B$_{2}$Ta in P6/mmm, hexagonal, Ga diffusion via vacancies, substituting for Ta, as a complex with a vacant Ta site
functional: RPBE on r2SCAN geometries
remark: not checked against measurements; activation energies built on it missed their lab check
migration energy in the (001) plane: 4.35 eV
upper-bound activation energy for migration in three dimensions: 6.82 eV
highest saddle-point energy for solute jumps, relative to the most stable solute–vacancy pair: 4.35 eV